Formula; Symmetry; Case; Functional; Remark; Result
Sr2GaSiN; P2_1/m; -; DFT-PBEsol; -; "G_H 35.26 GPa; Young's modulus (Voigt–Reuss–Hill average) 86.97 GPa; frequency of the highest optical mode at Γ in the computed cell 617.3 1/cm; Poisson's ratio (Voigt–Reuss–Hill average) 0.233; longitudinal wave velocity of the polycrystalline aggregate 4.891 km s⁻¹; speed of sound (shear waves, polycrystal) 2.885 km s⁻¹"
Mn3TeO8; P2; neutral O monovacancy (site 1 of 4), 24-atom cell, from the pure elements; DFT-PBEsol; -; formation energy E_f 3.15 eV
ordered CdS0.25Se0.75; Pmm2; substitutional Bi impurity at the Cd site (next to 1 S and 3 Se), 1 in 16; r2SCAN+SOC; doubtful: the result may owe much to the strain of another method's geometry; calculated largest energy gap near the Fermi level 1.161 eV
K2AlH5; P4/mmm; Si substituting for Al, 1 in 4; DFT-HSE06; -; "calculated largest energy gap near the Fermi level 2.627 eV; calculated HOMO-LUMO energy gap ΔE_HL 0.000 eV"
ScCoCuIn; F-43m; -; DFT-PBEsol; -; "density of states N(E) averaged over approximately E_F ± 0.2 eV 0.769 states/eV per atom; average band velocity magnitude at E_F 3.830 10⁵ m/s; DOS spin polarization near E_F -7.86 %; G_H 52.19 GPa; Young's modulus (Voigt–Reuss–Hill average) 137.2 GPa; elastic constant C11 164.5 GPa"
In2SbTe; P4/mmm; -; r2SCAN+D4; doubtful: it includes the strain energy of another functional's geometry; ΔH_f -0.25 eV/atom
LaCu4In; F-43m; substitutional Sr impurity at the La site, 1 in 4; DFT-r2SCAN; -; ΔE_sub 0.88 eV
Pb7S4Se3; C2/m; substitutional As impurity at the Se site (site 2 of 2), 1 in 9; PET-OMat-S (machine-learned potential); -; ΔE_sub 1.37 eV
ordered In0.5Ga0.5As (11-20); R-3m; 9.6 Å film; PET-MAD-S 1.6 (machine-learned potential); -; surface energy σ 0.30 J m-2
YHOS (010); P2_1/m; 7.7 Å film; r2SCAN+D3(BJ)-ATM; -; surface energy σ 0.89 J m-2
Rb2CuAuI2Br4; Fmmm; -; DFT (LDA); -; calculated energy band gap 0.82 eV
ScTaC2; Pmmn; neutral C monovacancy (next to 4 Sc and 2 Ta), 32-atom cell, from the pure elements; DFT-r2SCAN; -; formation energy E_f 0.86 eV
Mg2HfSnO6; R3; neutral Hf monovacancy, 40-atom cell; optB88-vdW; -; "net μ_spin per cell 4 Bohr magnetons; largest local magnetic moment (spin contribution) 0.559 Bohr magnetons"
Cr2FeGaN; P4/mmm; neutral Cr-on-Fe antisite, 30-atom cell; r2SCAN+rVV10; doubtful: the cells may differ in a second way, such as a distortion that only some of them made, so their differences needn't come from the stated change; "density of states N(E) averaged over approximately E_F ± 0.4 eV 0.695 states/eV per atom; DOS spin polarization near E_F 2.82 %"
BaSr2CaSb2O; I4mm; -; MACE-MPA-0 (machine-learned potential); -; ΔH_f -1.59 eV/atom
BaPt2Cu2Au; Cccm; -; DFT-PBEsol; -; incompressibility 122 GPa
TaNiGe (001); Pnma; 14.2 Å film; HSEsol; -; calculated energy band gap 0.00 eV
CsKNaP; P-3m1; -; DFT-r2SCAN; -; calculated energy band gap 0.76 eV
Sc2WBiO8; Cmmm; -; DFT-PBEsol; -; "density of states N(E) averaged over approximately E_F ± 0.4 eV 0.111 states/eV per atom; G_H 77.21 GPa; Young's modulus (Voigt–Reuss–Hill average) 201.4 GPa; Poisson's ratio (Voigt–Reuss–Hill average) 0.304; longitudinal wave velocity of the polycrystalline aggregate 6.358 km s⁻¹; speed of sound (shear waves, polycrystal) 3.372 km s⁻¹"
potassium fluoride (110); Pm-3m; 9.0 Å film; DFT-HSE06; -; "mean NN distance 2.750 Å; z_max − z_min of the slab's atomic positions 6.791 Å; smallest interatomic separation 2.744 Å"
Y2Hf2Ir3; R-3m; -; HISS; -; calculated energy band gap 0.00 eV
K4InBr4Cl; I4/m; -; PET-OMAD-S (machine-learned potential); -; "G_H 7.31 GPa; Young's modulus (Voigt–Reuss–Hill average) 18.96 GPa; elastic constant C11 32.81 GPa; elastic constant C12 9.38 GPa; elastic constant C13 4.82 GPa; elastic constant C33 36.13 GPa"
ilmenite-type calcium tin oxide; -; substitutional Sc impurity at the Sn site, 1 in 8; DFT-r2SCAN; -; "net μ_spin per cell 1 Bohr magnetons; largest local magnetic moment (spin contribution) 0.160 Bohr magnetons"
Ba2Cu3BiO6 (101); P4/mmm; 11.0 Å film; MACE-MPA-0 (machine-learned potential); -; surface energy σ 0.64 J m-2
ordered Al0.5In0.5As0.25Sb0.75; C2; -; DFT (LDA); doubtful: it includes the strain energy of another functional's geometry; ΔH_f -0.15 eV/atom
La4Au2Ag3; P-3m1; -; DFT-r2SCAN; -; density of states N(E) averaged over approximately E_F ± 0.4 eV 0.707 states/eV per atom
CrAsSe; P2_13; -; HSE12; -; calculated energy band gap 1.98 eV
HfSn2GeO8; Cmmm; neutral Hf-on-Sn antisite, 24-atom cell; DFT-r2SCAN; -; "mean outward relaxation of the nearest neighbours around the defect 0.012 Å; largest displacement magnitude among host-lattice atoms 0.025 Å"
KScSe2; P-3m1; -; N12-SX; -; calculated energy band gap 2.38 eV
Ti3Ru (110); Fm-3m; 6.6 Å film; DFT-PBEsol; -; magnetic moment 0.18 μB/atom
TaNi7As2; I4/mmm; -; SOGGA; doubtful: it includes the strain energy of another functional's geometry; ΔH_f -0.27 eV/atom
IrGeSe (001); P2_1; 14.2 Å film; rev-vdW-DF2; doubtful: it includes the strain energy of another functional's geometry; surface energy σ 1.16 J m-2